Calculated properties

| Crystal | Symmetry | Case | Method | Surface energy per unit area [J m⁻²] |
|---|---|---|---|---|
| HfTiN₂ | P4/mmm | (110) facet, 6.6 Å slab | PBE | 1.36 |